With r2SCAN+rVV10, we obtain for the Ca7Mg2Sb2Te6(01-15) surface (space group R-3m, rhombohedral) a surface energy of 0.6 J/m^2.